Calculated properties

| formula | space group | functional | shear modulus of elasticity [GPa] | Young's modulus [GPa] |
|---|---|---|---|---|
| GaCrCo$_{2}$ Heusler alloy | - | r2SCAN | 94 | 247 |
| Sc5Sb4S | I4/m | r2SCAN | 46 | 114 |
| MgSb$_{2}$Se$_{4}$ | C2/m | r2SCAN+rVV10 | 12 | 32 |
| Ru$_{3}$MoY$_{2}$ | R$\bar{3}$m | r2SCAN+rVV10 | 49 | 134 |